indium gallium oxide (amorphous, 1 In per 2 Ga), O atom (bonded to 1 In and 3 Ga; 3.15 Å from the defect) at an O vacancy with one H 3.6 Å away (charge -1; as H on metal; the missing O was bonded to 1 In and 2 Ga; the metals nearest to the vacant site are In at 1.5 Å, Ga at 1.7 Å, In at 2.5 Å, Ga at 3.0 Å and Ga at 3.3 Å); HSE06 on r²SCAN geometries (remark: such values missed their lab check; a learned potential made the glass; metals trap two of the electrons, and in HSE06 such forms are almost never as stable as charge +1); quadrupole coupling C_Q of ¹⁷O -1.13 MHz
O_i in the interfacial region of Al$_2$O$_3$ on Si(001), 1.9 Å into the Si from interface 2, the lower (001) face of Si against Al2O3, bonded to 2 Si at charge 0, bonded to 2 Si at charge -2; HISS (remark: one site in one model; a metastable level in HSE06; its rebonding leaves an atom further out short of a bond; its depth differs with its charge; the same calculation in HSE06 missed its lab check); transition level above valence band of Si (0/-1) 1.40 eV
amorphous InGaZnO_x (In/Ga/Zn molar ratio 1/3/2), Ga atom (with a share of the trapped electrons; neighbours O at 1.95, 1.95 and 1.98 Å; nearest metal Zn at 2.56 Å; 1.46 Å from the defect) at an O vacancy with one H 2.6 Å away (charge -1; as H on metal; the missing O was bonded to 1 Ga and 3 Zn; the metals nearest to the vacant site are Ga at 1.5 Å, Zn at 1.7 Å, Zn at 1.8 Å, Zn at 3.0 Å and Ga at 3.3 Å); r²SCAN (remark: such values missed their lab check; a learned potential made the glass; metals trap two of the electrons, and in HSE06 such forms are almost never as stable as charge +1); quadrupole coupling C_Q of ⁷¹Ga 17.6 MHz; field-gradient asymmetry η 0.72
InGaZnO$_4$ with an amorphous structure, Ga atom (bonded to 4 O; 3.87 Å from the defect) at an O vacancy with one H 2.1 Å away (charge -1; as H on metal; the missing O was bonded to 1 Ga and 2 Zn; the metals nearest to the vacant site are Zn at 1.4 Å, Ga at 1.6 Å, Zn at 2.8 Å, Zn at 3.4 Å and Zn at 3.6 Å); r²SCAN (remark: not checked against measurements; a learned potential made the glass; metals trap two of the electrons, and in HSE06 such forms are almost never as stable as charge +1; without the cell's charged background, about 0.2 eV higher per unit of positive charge; with the core hole its sign may differ); initial-state Ga 1s binding-energy shift (relative to its element's mean in the defect-free film) -0.01 eV; initial-state Ga 1s binding-energy shift (relative to the same atom without the defect) -0.26 eV
solution-phase exchange [WO$_2$(C$_2$O$_4$)(OH)(H$_2$O)]⁻ + C$_2$H$_2$O$_4$ ⇄ [WO$_2$(C$_2$HO$_4$)(C$_2$O$_4$)(H$_2$O)]⁻ + H$_2$O (solvent: water), ligand, in any protonation state: oxalate; ωB97M-V/C-PCM//B3LYP-D4 with no outer waters (remark: not checked against measurements, and ωB97M-V/SMD's mean absolute error on binding constants is 9.3 log units); log10 of the equilibrium constant at 25 °C -1.9
gallium zinc oxide (amorphous, 2 Ga per 1 Zn), Ga atom (neighbours O at 1.86, 1.88, 1.92, 2.01, 2.12 and 2.17 Å; nearest metal Ga at 2.93 Å; 3.55 Å from the defect) at interstitial H (charge +1; as a hydroxyl; nearest metals Ga at 2.4 Å, Ga at 2.5 Å, Zn at 2.5 Å, Ga at 2.6 Å and Ga at 3.4 Å); HSE06 on r²SCAN geometries (remark: such values missed their lab check; a learned potential made the glass; includes a lasting rearrangement of the glass); quadrupole coupling C_Q of ⁷¹Ga 29.5 MHz; field-gradient asymmetry η 0.62
HfO$_2$ in Pca2$_1$, Zr–N complex (Zr$_{\mathrm{Hf}}$–N$_{\mathrm{O}}$), charge 0, spin 1/2, on the O site with 3 Hf at a mean 2.10 Å, about C1 symmetry, nucleus: Zr with 6 O at 2.04 to 2.24 Å and 1 N at 2.19 Å, part of the defect, 2.19 Å from the atom with the most spin; HSE06 (remark: the electron may be partly the host's own; the isotropic part lacks core polarization); axial ⁹¹Zr hyperfine coupling b (A∥ = a + 2b) -0.77 MHz
the aqueous cleavage of the Si-N bond of SiF3-N(SiH3)2 (a cluster model of silicon nitride) by HF, 2 further explicit waters, etchant at 1 mol/L, associative path; r²SCAN-D4/SMD//B3LYP-D4 (remark: this method missed its lab check; no saddle was found, so a constrained structure stands in for it); Gibbs energy of the fourth transition state relative to the separated reactants (Si-N breaks, 25 °C) -15.6 kJ/mol